Formula & Symmetry & Case & Method & Remark & Result \\
\hline
(11-20)-oriented LiCdO$_{2}$ surface & No. 166 & 9.6 Å thick layer & PBEsol & - & specific surface energy 0.97 J/m^2 \\
anti-Ruddlesden–Popper Ca$_{4}$As$_{2}$O & No. 139 & - & PBEsol & - & volume 22.1 A^3/atom \\
hexagonal GaTe & P63/mmc & sheet, 2 layers & PBE+D3 & - & cleavage energy 0.28 J/m^2 \\
HfTi & No. 12 & - & r²SCAN & doubtful: it includes the strain energy of another functional's geometry & ΔH$_{f}$ 0.05 eV/atom \\